formula & space group & system & method & remark & result \\
\hline
amorphous ZrSiO4 & - & reaction Si-O + NH3 → Si-NH2 + H-O of one molecule with one Si-O bond, at one 1.68 Å bond picked for a low product, with the attacked Si bonded to 4 O, and the leaving O to 1 Si and 2 Zr at angles of 101° and 129° to the bond & r²SCAN+rVV10 & barely checked against measurements; a learned potential made the glass; other bonds change too; probably about 0.2 eV too low, to judge by coupled cluster on molecules; the search is unsure in glasses with a metal & transition-state energy relative to the gas-phase molecule and pristine glass 1.38 eV \\
cubic TiRu & Pm-3m & vacancy-mediated zirconium diffusion, starting from Zr_Ru + V_Ru, lowest-energy pair with Zr moved to the Ti site & r²SCAN & a structure wasn't relaxed in its final electronic state & zirconium Bader net charge in the minimum-energy state 1.40 e; Zr magnetic moment in the lowest-energy configuration 0.1 Bohr magnetons; relaxation volume in the lowest-energy state 6.1 Å³; shortest Zr-Ru distance in the lowest-energy state 2.67 Å; shortest Zr-Ti distance in the lowest-energy state 2.85 Å \\
an extra Zr atom in amorphous Ir45Ta55 & - & relaxed from the largest voids, mean over sites & r²SCAN & a learned potential made the glass & Zr Bader charge at the local minimum 1.39 e; volume assigned to zirconium at rest by Bader partitioning of the charge density 13.1 Å³; magnetic moment of Zr at rest 0 Bohr magnetons; relaxed NN distance around Zr 2.58 Å \\
bare zinc-blende ZnS(110) & - & etch step *SH + *SH → *S + H2S(g) (H2S forming from SH and a neighbouring SH; once the site has reacted with 2 HF), 1.22 nm² supercell & rev-vdW-DF2//r²SCAN+rVV10 & not checked against measurements; a higher saddle may lie on the way; a lower path may exist; the initial surface may have a lower form; the saddle covers only a later part of the step; the saddle covers only part of the step; the saddle may be that of another motion & reverse barrier height referenced to the adsorbed products 1.79 eV \\
hydroxylated α-Al2O3(0001), with 5.1 terminal OH and 5.1 bridging OH per nm² & - & recoil ejection of Al(OH) from the surface, COM kick to Al(OH) along the outward normal, 3 Al-O bonds to slab, group's Al at depth 2.31 Å from topmost atom, A_cell = 1.37 nm², T = 0 K & r²SCAN+rVV10 on r²SCAN geometries & not checked against measurements & frozen-fragment dissociation energy for loss of neutral Al(OH) 11.31 eV \\
wurtzite ZnO & P63mc & Cu on Zn's site next to Na on Zn's site, charge 0, spin 1, about Cs symmetry, nucleus: Zn with 4 O at 1.96 to 1.97 Å, 3.25 Å from the atom with the most spin, mean of 2 alike & r²SCAN on HSE06 geometries & the isotropic part lacks core polarization & isotropic hyperfine coupling constant of ⁶⁷Zn -4.44 MHz; axial hyperfine parameter b(⁶⁷Zn) (where A∥ = a + 2b) 0.65 MHz \\
adsorbed AlCl4 on Al-terminated Ni2Al3(10-11) & - & - & optB88-vdW//rev-vdW-DF2 & the same calculation in rev-vdW-DF2 missed its lab check; some starts fell apart, so it may be short-lived & formation energy referenced to solid Al and gas-phase HCl and H2 -7.26 eV \\
amorphous In-Ga oxide (In:Ga = 2:1) & - & Ga atom (bonded to 4 O; 3.67 Å from the defect) at interstitial H (charge -1; as H on metal; nearest metals In at 1.7 Å, Ga at 2.6 Å, In at 2.8 Å, In at 3.0 Å and In at 3.4 Å) & r²SCAN & not checked against measurements; a learned potential made the glass; usually not the lowest form at this charge; includes a lasting rearrangement of the glass; without the cell's charged background, about 0.2 eV higher per unit of positive charge; with the core hole its sign may differ & initial-state Ga 1s core-level shift (CLS) from the mean Ga binding energy in the defect-free film 0.41 eV; initial-state gallium 1s core-electron binding energy minus that of the same atom without the defect 0.09 eV \\
a bilayer of α-In2Se3-type In2S3 (fourfold side down) on α-In2Se3-type In2S3 (fourfold side up) sliding from AcBbA BcCaB to AcBbA CaAbC stacking & - & at -4% biaxial strain, sites lettered from the bottom, anions in capitals & rev-vdW-DF2 & not checked against measurements; a layer's own planes slip at some shifts, so it may keep its form only by symmetry; this method probably binds layers somewhat too strongly & layer-layer binding energy 16.06 meV/Å^2 \\
H2O2 on bare h-La2O3(0001) & - & adsorbed without dissociation, 0.83/nm² & r²SCAN+rVV10 & at best metastable, as a reacted form is lower in r2SCAN+rVV10 & minimum O-La distance between adsorbate O and surface La 2.71 Å; minimum H-La distance between adsorbate H and surface La 2.58 Å; shortest hydrogen-to-acceptor distance, O-H···O, with the H from the adsorbate 1.56 Å; largest O-H bond length change upon adsorption 0.057 Å; largest Δd(O-O) on adsorption 0.012 Å \\
zinc-blende GaAs & F-43m & Fe on Ga's site & r²SCAN with HSE06 band edges & unreliable, as a larger cell changes the relaxation energy greatly; this method missed its lab check on levels & Franck–Condon relaxation energy on electron trapping by the 0 charge state 0.13 eV \\
reaction Ru(PhEt)(chd)(g) + 5/2 (CH3)3CNH2(g) → Ru(s) + 43/4 C2H4(g) + 5/2 HCN(g) & - & PhEt: ethylbenzene, chd: 1,3-cyclohexadiene & CCSD(T) with measured sublimation enthalpies & - & ΔH_298K for the reaction 10.37 eV \\
ordered Hf0.5Zr0.5O2 & Pc & scandium incorporated on the hafnium sublattice neighboring an oxygen monovacancy (Sc(Hf)–V(O)), O site, CN = 2 Hf + 2 Zr, ⟨d⟩ = 2.19 Å, M = 0 μB (q = -1) and 1 μB (q = -2) & HSE & the pair isn't bound at some charges; from an extrapolated curve; such barriers missed their lab check, and real ones can be far lower & Marcus electron-capture barrier, q = -1 0.07 eV \\
the reaction POF3* → PF3* + O* on Rh(100) & - & - & harmonic transition-state theory on RPBE//rev-vdW-DF2 & - & log₁₀(k_−1/s⁻¹), reverse step, per site with θ = 1 for each reacting adsorbate, T = 300 °C 5.6; log10 of the reaction probability per gas-surface collision at 300 °C -7.0 \\
α-cristobalite SiO2(101) with 4.9 single silanols per nm² & - & band of the O-H stretch of hydrogen-bonded OH bonded to Si (the higher in wavenumber of 2 such; one mode per cell) at the reacting site after the step Sn-O-H* + HfCl4 → Sn-O-HfCl3* + HCl (earlier: SnCl4 binds at O-H and loses Cl as HCl, then H2O replaces the grafted group's Cl with OH, releasing HCl (three times)), 1.6 nm² cell & GGA-PBEsol & not checked against measurements; the product may have lower forms; rough, from few k-points & per-cell infrared absorption intensity summed over x and y in the surface plane 270 km/mol \\
amorphous Ga-Zn oxide (Ga:Zn = 1:1) & - & Ga atom (bonded to 4 O; 3.37 Å from the defect) at interstitial H (charge -1; as H on metal; nearest metals Zn at 1.7 Å, Zn at 1.7 Å, Zn at 3.2 Å, Ga at 3.3 Å and Ga at 3.3 Å) & LAK on r²SCAN geometries & such values missed their lab check; a learned potential made the glass; usually not the lowest form at this charge & nuclear quadrupole coupling constant C_Q of ⁷¹Ga 16.9 MHz \\
atomic nitrogen bound to Ir(111) in the presence of 3.1 preadsorbed acac ligands per nm² & - & 1.61 nm² cell, acac: acetylacetonate & rev-vdW-DF2 & this method missed its lab check on clean surfaces; the layer rearranges into a lower form than its reference; the search may have missed a lower arrangement of the layer & energy of formation from NH3(g) and H2(g) 0.77 eV \\
rhombohedral ordered PbZr0.5Ti0.5O3 & R3m & argon interstitial (Ar(i)) & HSE & the guest may have taken a host atom's site; this charge state isn't settled & Ar–Pb nearest-neighbour bond length for charge +2 2.72 Å \\
β-Si3N4(0001) (6.0 OH/nm², 6.0 NH/nm²) & - & ordered monolayer of the silanetriol C7H10O3Si (O-H* + R-Si(OH)3 → O-Si(OH)2R* + H2O, R = benzyl), 4 molecules per square nanometre, with 2 in the computational cell & rev-vdW-DF2 & this kind of calculation missed its lab check; the silanes aren't cross-linked & z_max(molecules) − z_max(uncoated surface), excluding H atoms 6.7 Å \\
amorphous In-Ga-Zn oxide (In:Ga:Zn = 2:3:1) & - & O atom (neighbours Ga at 2.02 Å (which has 5 O), In at 2.11 Å (4 O), In at 2.14 Å (5 O); 2.54 Å from the defect) at an O vacancy (charge 0; the missing O was bonded to 2 In and 2 Ga; nearest metals Ga at 1.6 Å, In at 2.0 Å, In at 2.2 Å, Ga at 2.2 Å and Zn at 3.5 Å) & HSE06 ΔSCF on r²SCAN geometries & not checked against measurements; a learned potential made the glass & EB(O 1s) − ⟨EB(O 1s, defect-free film)⟩ -0.29 eV \\
tetragonal ordered In0.5Al0.5P & P-4m2 & strontium incorporated on the aluminum sublattice (Sr(Al)) & DD-RSH-CAM & this method missed its lab check on levels & E_ZPL (electron capture, initial charge 0) 1.92 eV; Franck–Condon relaxation energy on electron trapping by the 0 charge state 0.30 eV; mean energy of the phonons coupled to electron capture by a center of charge 0 22 meV; lower-bound Huang-Rhys factor for capture of an electron by the defect with charge 0 13.6; classical CC-diagram barrier to nonradiative electron trapping by a defect of charge 0 2.15 eV; Eem (radiative e⁻ capture, initial charge 0) 1.62 eV \\
amorphous In-Ga-Zn-O (In:Ga:Zn = 10:1:1) & - & In atom (bonded to 6 O; 3.68 Å from the defect) at interstitial H (charge -1; as H on metal; nearest metals In at 1.7 Å, In at 2.0 Å, In at 3.1 Å, In at 3.5 Å and Ga at 3.7 Å) & r²SCAN & not checked against measurements; a learned potential made the glass; usually not the lowest form at this charge; without the cell's charged background, about 0.2 eV higher per unit of positive charge; with the core hole its sign may differ & initial-state In 1s core-level shift (CLS) from the mean In binding energy in the defect-free film -0.33 eV; initial-state indium 1s core-electron binding energy minus that of the same atom without the defect -0.02 eV \\
hydroxylated monoclinic HfO2(-111), with 2.3 terminal OH and 2.3 bridging OH per nm² & - & reaction O-H* + AlBr3 → O-AlBr2* + HBr (first ligand exchange), cell area 1.31 nm² & HSE06-D3(BJ)//r²SCAN+rVV10 & not checked against measurements; other bonds change too; that state lies past the path's highest saddle & binding energy of the reactant to the surface (negative if bound) -3.60 eV \\
the reaction SiH3Cl* → SiH2Cl* + H* on Ru/Si-terminated CsCl-type RuSi(110) precovered with 3.1 PF3 per nm² & - & 0.97 nm² cell & harmonic transition-state theory on optB88-vdW//rev-vdW-DF2 & the same calculation in rev-vdW-DF2 missed its lab check on clean surfaces' barriers; it may split as it lands & lg(k_fwd/s⁻¹) at 200 °C 11.0; lg(k_fwd/s⁻¹) at 300 °C 11.4; lg(k_fwd/s⁻¹) at 400 °C 11.7 \\